- strontium ruthenium sulfide (Sr₃Ru₂S₇) (I4/mmm): vdW-DF electronic density of states near the Fermi level (within about 0.4 eV) 0.851 states/eV per atom
- Sc₂GaAl₃ intermetallic (R-3m): r2SCAN+SOC atomic volume 17.7 Å3/atom